First-principles data

We ran LDA on Cr substituting for V (site 4 of 4) in V15Ru (Pm-3m) (1 in 30) (remark: doubtful: it includes the strain energy of another functional's geometry) and found that its energy of substitution is -0.1 eV.
When the (11-20) Mo1 N4 Nb2 Zr1 surface (P3m1) (6.0 Å film) is calculated with LDA, the DOS within ~0.2 eV of EF is 0.602 states/eV per atom.
We ran HSE06 on Ir1 Pd1 W6 (Pm-3) and found that its enthalpy of formation is 0.2 eV atom⁻¹.
We ran HSE06 on a slab model of the (110) surface of Ca2 In3 Pd2 (about 8 Å thick (on the ordered crystal's own axes)) and found that its computed E_gap is 0.0 eV.
We ran PET-OMat-S (machine-learned potential) on Co substituting for Ni in NiHfP2 (P4/nmm) (1 in 8) and found that its energy of substitution is 0.2 eV.
When the (010) Cd3 Pb1 S4 surface (Cm) (8.4 Å film) is calculated with HSE06, the surface energy σ is 0.3 J/m².
We ran HSE06 on the (110) N1 Ti1 W1 surface (I4_1md) (8.9 Å film) and found that its DOS within ~0.2 eV of EF is 0.525 states/eV per atom.
We ran PBEsol on the (11-20) Hg3 Mg1 S3 Se1 surface (R3m) (6.3 Å film) and found that its surface energy σ is 0.3 J/m².
When the (001) Ba1 Ga2 Ni1 surface (Cmcm) (3.5 Å film) is calculated with PBEsol, the surface energy σ is 1.1 J/m².
When the (010) Fe1 Pd1 Sb4 surface (P2_1/c) (6.4 Å film) is calculated with PBEsol (remark: doubtful: the cells may differ in a second way, such as a distortion that only some of them made, so their differences needn't come from the stated change), the workfunction is 4.5 eV.
When the (100) Be4 Cd1 Te5 surface (I-4m2) (4.1 Å film) is calculated with HISS+SOC (remark: doubtful: it includes the strain energy of another functional's geometry), the surface energy σ is 0.3 J/m².
When Co1 Cr1 Nb2 (P4/mmm) is calculated with PET-OMat-S (machine-learned potential), the modulus of rigidity (Hill average) is 57.07 GPa, the VRH Young's modulus is 155.5 GPa, the C11 is 283.2 GPa, the C12 is 142.8 GPa, the C13 is 138.4 GPa and the C33 is 290.0 GPa.
We ran rVV10 on Bi2 In3 S6 Sb1 (Cm) and found that its electron effective mass m* is 0.51 m₀.
When barium incorporated on the strontium sublattice in Bi1 Li1 Sr1 (Pnma) (1 in 8) is calculated with HSE06, the computed max. energy gap near EF is 1.040 eV and the computed HOMO-LUMO energy gap ΔEHL is 1.040 eV.
We ran rVV10 on neutral antisite molybdenum on the rhenium sublattice (next to 6 S) in Mo1 Re1 S3 Se1 (Cm) (24-atom cell) (remark: doubtful: the average over energy may be far from the value at the Fermi level itself, and can even change the other way) and found that its DOS within ~0.4 eV of EF is 0.472 states/eV per atom.
We ran r2SCAN on Co6 Cr2 Ge3 Mn1 (C2/m) and found that its net magnetic moment μ is 1.1 μB/atom.
We ran vdW-DF-cx on O2 Sr1 Tl2 (R-3m) and found that its enthalpy of formation is -1.7 eV atom⁻¹.
We ran PBEsol on a neutral nitrogen vacancy defect (site 6 of 7) in Hf2 N7 Ti1 Zr4 (Cm) (42-atom cell) and found that its DOS within ~0.4 eV of EF is 0.345 states/eV per atom.
When potassium hexafluorobromate (R-3m) is calculated with HISS+SOC, the computed E_gap is 5.5 eV.
When Ge2 O8 Si1 Sn1 (P2/m) is calculated with PBEsol, the ε∞ (isotropic average) is 4.317 and the directionally averaged long-wavelength refractive index is 2.078.
We ran BLYP on Ru substituting for Bi in Ba2BiTaO6 (C2/m) (1 in 4) and found that its total spin moment per cell is 1 μB and its largest local spin magnetic moment μ_spin is 0.701 μB.
When the (100) Au2 Cu5 Pd4 surface (C2/m) (6.4 Å film) is calculated with EAM (force field), the surface energy σ is 1.7 J/m².
We ran MACE-MPA-0 (machine-learned potential) on VIr5 (Cmmm) and found that its bulk elastic modulus is 374 GPa.
We ran PBEsol on ScRh2Sn (P4/mmm) and found that its bulk elastic modulus is 172 GPa.